| formula | space group | system | method | number of unpaired electrons per defect of charge -1 | number of unpaired electrons per defect of charge -2 |
|---|---|---|---|---|---|
| MgCd₂ZnO₄ | Imma, #74 | V_{Mg} | r2SCAN with HSE06 band edges | 1 | 0.00 |